Simulation summary

At the r²SCAN level, Zn2Ag3 (#15) shows an imaginary dielectric function ε_2 (interband only) at 0.5 eV of 63, an imaginary dielectric function ε_2 (interband only) at 0.75 eV of 29, an imaginary dielectric function ε_2 (interband only) at 1 eV of 18, an imaginary dielectric function ε_2 (interband only) at 1.25 eV of 15, an imaginary dielectric function ε_2 (interband only) at 1.5 eV of 11 and an imaginary dielectric function ε_2 (interband only) at 2 eV of 7.5.

At the r²SCAN level, ZnRu3Nb2 (#65) shows an imaginary dielectric function ε_2 (interband only) at 3 eV of 32 and an imaginary dielectric function ε_2 (interband only) at 5 eV of 13.

According to r²SCAN, MoW2 (#12) has an imaginary dielectric function ε_2 (interband only) at 3 eV of 24 and an imaginary dielectric function ε_2 (interband only) at 5 eV of 24.

At the r2SCAN+rVV10 level, NiIrSe4 (C2/m) shows an imaginary dielectric function ε_2 (interband only) at 0.5 eV of 41, an imaginary dielectric function ε_2 (interband only) at 0.75 eV of 38, an imaginary dielectric function ε_2 (interband only) at 1 eV of 35, an imaginary dielectric function ε_2 (interband only) at 1.25 eV of 25, an imaginary dielectric function ε_2 (interband only) at 1.5 eV of 21 and an imaginary dielectric function ε_2 (interband only) at 2 eV of 14.